Computed values

a constant relaxation time in r2SCAN with spin-orbit coupling predicts that HfTeS [P2/m] (temperature: 600) has a Seebeck coefficient without doping at 600 K of -11 μV/K.